the gas-phase dissociation Fe(CO)3(SMe2)⁻ → Fe(CO)3⁻ + Me2S was studied in ωB97M-V//ωB97X-D3(BJ) (remark: not checked against measurements; a ground state's spin is unsure), where its dissociation energy at 0 K equals 0.86 eV.
Within ωB97M-V//ωB97X-D3(BJ), the dissociation of rearranged FeH2(CO)4⁺ into FeH(CO)4 and H⁺ in the gas phase (remark: not checked against measurements; a ground state's spin is unsure) is found to have a dissociation energy at 0 K of 8.68 eV.
Within ωB97M-V//ωB97X-D3(BJ), the gas-phase dissociation InH(OEt)⁺ → InH⁺ + OEt (remark: not checked against measurements; a structure keeps a stray imaginary mode) is found to have a dissociation energy at 0 K of 3.01 eV.
Within ωB97M-V//ωB97X-D3(BJ), the gas-phase dissociation Sn(hmds)2⁺ → Sn(hmds) + hmds⁺ (rearranged) (hmds: bis(trimethylsilyl)amido) (remark: not checked against measurements) is found to have a dissociation energy at 0 K of 1.64 eV.
Within ωB97M-V//ωB97X-D3(BJ), the gas-phase dissociation MoFCl⁻ → MoCl + F⁻ (remark: not checked against measurements) is found to have a dissociation energy at 0 K of 3.61 eV.
formation of the H⁺ fragment ion from gaseous SiH(CF3)⁺ by neutral loss of Si(CF3) was studied in ωB97M-V//ωB97X-D3(BJ) (remark: not checked against measurements), where its dissociation energy at 0 K equals 7.22 eV.
Within ωB97M-V//ωB97X-D3(BJ), the gas-phase dissociation Pt(CO)3(NH3)⁻ (in loosely held pieces) → Pt(CO)3⁻ + NH3 (remark: not checked against measurements) is found to have a dissociation energy at 0 K of 0.24 eV.
the gas-phase dissociation SiHEt3⁺ → SiHEt2 + C2H5⁺ was studied in ωB97M-V//ωB97X-D3(BJ) (remark: not checked against measurements), where its dissociation energy at 0 K equals 2.85 eV.
Within ωB97M-V//ωB97X-D3(BJ), the gas-phase dissociation Nb(NtBu)H2⁺ (rearranged) → NbH2 + NtBu⁺ (rearranged) (remark: not checked against measurements; unsure, as CCSD(T) disagrees; a ground state's spin is unsure) is found to have a dissociation energy at 0 K of 4.66 eV.
Within ωB97M-V//ωB97X-D3(BJ), the gas-phase dissociation WHF2⁺ → WHF + F⁺ (remark: not checked against measurements) is found to have a dissociation energy at 0 K of 15.11 eV.
Within ωB97M-V//ωB97X-D3(BJ), the gas-phase dissociation Ga(NH2)⁺ → Ga + NH2⁺ (remark: not checked against measurements) is found to have a dissociation energy at 0 K of 6.27 eV.
the gas-phase dissociation TiHF3⁻ → TiHF2⁻ + F was studied in ωB97M-V//ωB97X-D3(BJ) (remark: not checked against measurements), where its dissociation energy at 0 K equals 6.37 eV.
the gas-phase dissociation Hf(OMe)4(PH3)⁺ (rearranged) → Hf(OMe)3(PH3)⁺ + OCH3 was studied in ωB97M-V//ωB97X-D3(BJ) (remark: not checked against measurements), where its dissociation energy at 0 K equals 1.85 eV.
the gas-phase dissociation SiBr(OMe)⁻ → SiBr + OCH3⁻ was studied in ωB97M-V//ωB97X-D3(BJ) (remark: not checked against measurements), where its dissociation energy at 0 K equals 3.81 eV.
the gas-phase dissociation (CF3)2C=CH2⁻ → CF3C(CF2)CH2⁻ + F (parent molecule: hexafluoroisobutene) was studied in ωB97M-V//ωB97X-D3(BJ) (remark: not checked against measurements), where its dissociation energy at 0 K equals 4.08 eV.
Within ωB97M-V//ωB97X-D3(BJ), the gas-phase dissociation SiF2(OSiMe3)⁺ (rearranged) → SiF(OSiMe3)⁺ + F (remark: not checked against measurements) is found to have a dissociation energy at 0 K of 7.69 eV.